{"compound": "PtAl2 (platinum dialuminide)", "space_group": "Fm-3m, No. 225", "system": "CaF2-type, under pure shear stress on (110) along [1-10]", "method": "DFT-r2SCAN", "remark": "past the first instability in r2SCAN", "smallest aluminum–aluminum separation at maximum stress between atoms that were neighbours at zero strain [Å]": 2.5, "longest Al–Al bond length at peak stress (bonds as defined in the unstrained crystal) [Å]": 3.69, "min. Pt-Al distance at max. stress (neighbors defined at zero strain) [Å]": 2.55, "length of the longest original Pt–Al bond at the stress maximum [Å]": 2.73}